GFN1-xTB (tight binding) run on Ti2S3 (space group R-3, #148), phosphorus dopant on a sulfur site (P_S), 1 out of 18 finished: density of states within about 0.4 eV of the Fermi energy = 2.536 states/eV per atom
DFT (LDA) run on half-Heusler ScNiBi, (110) face, d_slab = 10.9 Å (remark: doubtful: it includes the strain energy of another functional's geometry) finished: surface formation energy = 1.47 J m⁻²
DFT-HSE06 run on Cd2SeTe (space group P4/nmm, #129), (100) face, d_slab = 6.2 Å (remark: doubtful: the step to a band edge, which was taken from another method's bands, may not hold here) finished: theoretical band gap = 0.00 eV
DFT-PBEsol run on CoPt4Ni3Si8 (space group Pm, #6), iron dopant on a platinum site (Fe_Pt) (site 1 of 4), 1 out of 8 finished: substitutional energy = 0.41 eV
DFT-PBEsol run on WAs2 (space group Cmc21), (010) surface, 11.7 Å film finished: surface formation energy = 1.23 J m⁻²
DFT-r2SCAN run on La3AuGa3Ge2 (space group P31m, #157), cadmium dopant on a gold site (Cd_Au), 1 out of 6 finished: substitutional energy = 0.92 eV
DFT-r2SCAN run on CaMgPt2Al (space group I-4m2), (100) surface, 12.3 Å film finished: average distance from each atom to its closest neighbor = 2.625 angstrom, film thickness t from the outermost nuclear positions = 10.62 angstrom, closest atom–atom distance = 2.443 angstrom
DFT-PBEsol run on CsScMnBr6 (space group P312), (11-20) surface, 13.6 Å film finished: electron affinity (EA) = 3.90 eV
AM05 run on FeCo4Ni8 (space group C2/m), (100) surface, 11.7 Å film (remark: doubtful: it includes the strain energy of another functional's geometry) finished: surface formation energy = 3.39 J m⁻²
HISS run on CdZnS2 (space group Pna21) finished: theoretical E_g^dir = 3.157 eV
PBEsol+DMFT run on double perovskite Ba2DyNbO6, chlorine dopant on an oxygen site (Cl_O), x_Cl = 16.7% finished: highest long-lived on-site d-electron moment in the paramagnetic (PM) phase = 0.813 μB, largest instantaneous d-shell moment m_inst = 1.484 μB
DFT (LDA) run on NaSnF2Br (space group P2_1/m, #11), (010) face, d_slab = 6.1 Å (remark: doubtful: it includes the strain energy of another functional's geometry) finished: surface formation energy = 0.32 J m⁻²
r2SCAN+D3(BJ) run on Ca3Sn (space group P6_3/mmc, #194), (0001) face, d_slab = 5.6 Å finished: surface formation energy = 0.86 J m⁻²
DFT-PBEsol run on AsP3 (space group R3, #146) finished: elastic modulus C44 = 43.51 GPa, polycrystalline Poisson's ratio ν (Hill average) = 0.292, longitudinal sound velocity v_l (polycrystalline) = 4.408 km/s, v_t (polycrystal) = 2.390 km/s, Debye temperature Θ_D from the average sound velocity = 295.4 K
MS-B86bl run on Hf2Fe3Sn (space group P63/mmc), (10-10) surface, 4.4 Å film finished: density of states within about 0.2 eV of the Fermi energy = 0.664 states/eV per atom, spin polarization ratio near the Fermi energy = -31.47 %, maximum local spin moment = 2.353 μB
DFT (LDA) run on RuFeSi (space group Cmcm, #63), (100) face, d_slab = 7.6 Å finished: electron work function = 5.33 eV
DFT-PBEsol run on Zr4ZnGa (space group P4/mcc, #124), (101) face, d_slab = 6.1 Å finished: density of states within about 0.2 eV of the Fermi energy = 1.168 states/eV per atom
r2SCAN+rVV10 run on Ti2WMoTe8 (space group Pmm2, #25) finished: density of states within about 0.4 eV of the Fermi energy = 0.639 states/eV per atom
DFT-r2SCAN run on Cr2Mn3Al (space group P4/mmm, #123), (110) face, d_slab = 5.9 Å (remark: doubtful) finished: electron work function = 4.75 eV
PBEsol+DMFT run on Co5Ga4Al (space group P4/mmm, #123), (101) face, d_slab = 5.6 Å finished: highest long-lived on-site d-electron moment in the paramagnetic (PM) phase = 1.051 μB, largest instantaneous d-shell moment m_inst = 1.622 μB, quasiparticle mass enhancement = 2.477
DFT-PBEsol run on BaAl2Ge2 (space group I4/mmm), (101) surface, 4.0 Å film finished: average distance from each atom to its closest neighbor = 2.699 angstrom, film thickness t from the outermost nuclear positions = 2.841 angstrom, closest atom–atom distance = 2.553 angstrom
DFT-r2SCAN run on Pd20ZnCd3 (space group I4/mmm, #139) finished: formation energy = -0.14 eV atom⁻¹
DFT-HSE06 run on ScZnGaAl (space group Pmmm, #47), neutral scandium on the aluminum site (Sc_Al), 32-atom simulation cell, with respect to the elemental phases (remark: doubtful: it includes the strain energy of another functional's geometry) finished: E_f = 0.69 eV
HSEsol run on CaI2 (space group R-3m, #166), atomically thin sheet, thickness of 2 layers finished: electron affinity (EA) = 2.56 eV